Simulation summary

At the r2SCAN meta-GGA level, Y3RhGa5 (P-62m) shows a formation energy of -0.84 eV/atom. According to HSE06 hybrid DFT, C<sub>11</sub>H<sub>16</sub>ClNO<sub>2</sub> (No. 2) has a theoretical band gap of 4.42 eV.